{"formula": "(10-10)-oriented In1 La1 Pt1 surface", "sg": "#189", "case": "half a plane of In1 La1 Pt1 termination above In", "xc": "r²SCAN", "outer atoms move out from slab middle (In) [Å]": 0.15, "outer atoms move out from slab middle (Pt) [Å]": -0.40, "outer atoms move out from slab middle (La) [Å]": -0.22}
{"formula": "(102)-oriented tetragonal CsPb2Cl5 surface", "case": "Pb termination above 2 Cl", "xc": "r²SCAN+rVV10", "outer atoms move out from slab middle (Pb) [Å]": -0.26}
{"formula": "(10-2)-oriented delta′-SrSiO3 surface", "case": "O (out of SrO) termination above Sr (out of SrO) and Si", "xc": "r²SCAN", "outer atoms move out from slab middle (O) [Å]": -0.07}
{"formula": "(111)-oriented Ca6 In1 O8 surface", "sg": "#225", "case": "half a plane of Ca termination above O", "xc": "r²SCAN", "outer atoms move out from slab middle (Ca) [Å]": -0.30}
{"formula": "InZr3N2", "sg": "P63/mmc", "case": "(10-10) surface, ending in 0.5 In (out of InZr) over Zr (out of ZrN), N (out of ZrN), In0.5Zr (out of InZr) and ZrN", "xc": "r²SCAN", "outer atoms move out from slab middle (In) [Å]": -0.12}
{"formula": "(210)-oriented FeB-type MnB surface", "sg": "#62", "case": "B termination above Mn", "xc": "r²SCAN", "outer atoms move out from slab middle (B) [Å]": -0.04}
{"formula": "(211)-oriented Au4 Ce1 Zn2 surface", "sg": "#139", "case": "Au termination above Zn", "xc": "r²SCAN", "outer atoms move out from slab middle (Au) [Å]": -0.48}
{"formula": "(10-10)-oriented Cr1 Si1 Ta1 surface", "sg": "#189", "case": "Ta termination above Si", "xc": "r²SCAN", "outer atoms move out from slab middle (Ta) [Å]": -0.20}
{"formula": "(100)-oriented Tb1 Zn3 surface", "sg": "#62", "case": "TbZn termination above Zn", "xc": "r²SCAN", "outer atoms move out from slab middle (Zn) [Å]": -0.12, "outer atoms move out from slab middle (Tb) [Å]": -0.18}
{"formula": "HfFeP", "sg": "Pnma", "case": "(001) surface, ending in Fe over P", "xc": "r²SCAN", "outer atoms move out from slab middle (Fe) [Å]": -0.08}
{"formula": "(100)-oriented Cd1 Nd1 Ni4 surface", "sg": "#216", "case": "half a plane of Cd termination above 2 Ni", "xc": "r²SCAN", "outer atoms move out from slab middle (Cd) [Å]": -0.11}
{"formula": "(11-20)-oriented Ga1 O6 Rh1 Sr3 surface", "sg": "#167", "case": "2 Sr termination above 2 O", "xc": "r²SCAN", "outer atoms move out from slab middle (Sr) [Å]": -0.21}